Computed values

Q: What does r2SCAN+D4 give for LiB24N24 (P-31m, #162)?
A: The formation energy is -1.35 eV atom⁻¹.

Task: estimate the DFT (r2SCAN) result for zinc-blende boron nitride.
Answer: formation energy -1.30 eV atom⁻¹
In experiments on it, the formation enthalpy is -266.1 kJ/mol (cubic (c-BN), 298 K).

Q: What does r2SCAN+U give for Sr8GaV3O16 (C2/m, #12)?
A: The formation energy is -2.96 eV atom⁻¹.

Q: What does r2SCAN+rVV10 give for Ba5NiBi2 (Pbam, #55)?
A: The formation energy is -0.71 eV atom⁻¹.

Q: What does r2SCAN+rVV10 give for RuAsSe (P21/c)?
A: The formation energy is -0.50 eV atom⁻¹.

Task: estimate the DFT (r2SCAN) result for NaLi4Mg4Zn5BeAl5Te20 (P1).
Answer: formation energy -0.78 eV atom⁻¹

Task: estimate the hybrid DFT (HSE06) result for ZnSiN2 (zinc silicon nitride) (Pmc21, #26).
Answer: formation energy -0.80 eV atom⁻¹

Task: estimate the DFT (r2SCAN) result for NaAgBeSiS4 (I-4, #82).
Answer: formation energy -0.90 eV atom⁻¹

Task: estimate the r2SCAN+rVV10 result for Mo2OsAs7 (I4/mmm, #139).
Answer: formation energy -0.21 eV atom⁻¹

Q: What does r2SCAN+rVV10 give for MgZrBi (P4/nmm, #129)?
A: The formation energy is -0.45 eV atom⁻¹.

Q: What does DFT (r2SCAN) give for ZrInB (P-3m1, #164)?
A: The formation energy is -0.62 eV atom⁻¹.

Task: estimate the DFT (LDA) result for LuWN3 (C2/c, #15).
Answer: formation energy -1.23 eV atom⁻¹